compound & case & functional & remark & result \\
\hline
bare Si0.5Ge0.5(100), with buckled dimers (p(2×2)) & surface Si atom (bonded to H, Si and 2 Ge; 0.5 Å below the adsorbate-free surface's top heavy atom) beside reacted AsH3 (split into AsH2 (on Si) and H (on Si)), coverage 0.82 per nm² & PBEsol ΔSCF on r²SCAN+rVV10 geometries & its lab check passed, but had no case like this; one random arrangement of the alloy; other products may be lower & core-level Si 2p3/2 binding energy (from the vacuum level of the adsorbate-free surface, calibrated to one measured line) 104.37 eV; core-level Si 2p3/2 binding-energy shift (relative to the substrate's own line) 0.08 eV \\
SiO$_{2}$(101) (α-cristobalite, single SiOH: 4.9 nm⁻²) & Si atom (in a molecule with no bond to the surface; bonded to 2 O and 2 C) of intact adsorbed SiMe2(OMe)2, adsorbate coverage of 0.61 per nm² & PBEsol ΔSCF on r²SCAN+rVV10 geometries & its lab check passed, but had no case like this & core-level Si 2p3/2 binding energy (from the vacuum level of the adsorbate-free surface, calibrated to one measured line) 107.29 eV; core-level Si 2p3/2 binding-energy shift (relative to the substrate's own line) -1.11 eV \\
clean C54 TiSi$_{2}$(001) surface & surface Si atom (bonded to 3 Si and 4 Ti, and to Al of the adsorbate; 0.5 Å below the adsorbate-free surface's top heavy atom) beside reacted AlMeCl2 (inserted into a surface bond), adsorbate coverage of 0.64 per nm² & RPBE ΔSCF on r²SCAN+rVV10 geometries & its lab check passed, but had no case like this; the thin slab distorts; the surface is metastable, as it has a lower form; other products may be lower & core-level Si 2p3/2 binding energy (from the Fermi level, calibrated to one measured line) 99.14 eV; core-level Si 2p3/2 binding-energy shift (relative to the substrate's own line) 0.06 eV \\
fluorine-terminated silicon (111) with one fluorine atom on each outermost silicon atom & surface Si atom (bonded to F and 3 Si, and to N of the adsorbate; 1.3 Å below the adsorbate-free surface's top heavy atom) beside intact adsorbed pyridine, adsorbate coverage of 0.87 per nm² & PBEsol ΔSCF on r²SCAN+rVV10 geometries & an idealized termination & core-level Si 2p3/2 binding energy (from the vacuum level of the adsorbate-free surface, calibrated to one measured line) 107.25 eV; core-level Si 2p3/2 binding-energy shift (relative to the substrate's own line) 1.19 eV \\
bare β-Si3N4(10-10) & surface Si atom (bonded to 3 N, and to C of the adsorbate; 0.5 Å above the adsorbate-free surface's top heavy atom; one of 2 alike) beside reacted AlMe3 (split into CH3Al (on N) and 2 × CH3 (on Si)), coverage 0.76 per nm² & r²SCAN ΔSCF on r²SCAN+rVV10 geometries & its lab check passed, but had no case like this; other products may be lower & core-level Si 2p3/2 binding energy (from the vacuum level of the adsorbate-free surface, calibrated to one measured line) 107.52 eV; core-level Si 2p3/2 binding-energy shift (relative to the substrate's own line) 0.13 eV; initial-state part of the Si 2p3/2 shift (relative to the substrate's own line) -0.04 eV; final-state (screening) part of the Si 2p3/2 shift (relative to the substrate's own line) 0.17 eV \\
bare TiN(100) & Si atom (in H2ISi; bonded to 2 H and I, and to Ti of the surface) of the adsorbed product of the step SiH2I2 → SiH2I* + I*, coverage 0.86 per nm² & r²SCAN ΔSCF on r²SCAN+rVV10 geometries & its lab check passed, but had no case like this; the program warned about the relaxation's electronic state; the product may have lower forms & core-level Si 2p3/2 binding energy (from the Fermi level, calibrated to one measured line) 100.17 eV \\
adsorbate-free (111) surface of CoSi$_{2}$ with Si/Co/Si as its top three atomic layers & surface Si atom (bonded to 3 Co and 3 Si, and to F of the adsorbate; level with the adsorbate-free surface's top heavy atom; one of 2 alike) beside intact adsorbed TaF5, adsorbate coverage of 0.91 per nm² & PBEsol ΔSCF on r²SCAN+rVV10 geometries & its lab check passed, but had no case like this; partly dissociated, with a bond stretched by over 18% & core-level Si 2p3/2 binding energy (from the Fermi level, calibrated to one measured line) 100.02 eV; core-level Si 2p3/2 binding-energy shift (relative to the substrate's own line) 0.44 eV \\
clean (110) surface of tungsten & Si atom (bonded to 2 H and 2 I, and to 4 W of the surface) of intact adsorbed SiH2I2, adsorbate coverage of 0.88 per nm² & RPBE ΔSCF on r²SCAN+rVV10 geometries & its lab check passed, but had no case like this; at best metastable, as a reacted form is lower & core-level Si 2p3/2 binding energy (from the Fermi level, calibrated to one measured line) 100.30 eV \\
bare Rh(111) & Si atom (bonded to C and 3 Cl) of intact adsorbed SiMeCl3, coverage 1.01 per nm² & r²SCAN ΔSCF on r²SCAN+rVV10 geometries & its lab check passed, but had no case like this; at best metastable, as a reacted form is lower & core-level Si 2p3/2 binding energy (from the Fermi level, calibrated to one measured line) 102.89 eV \\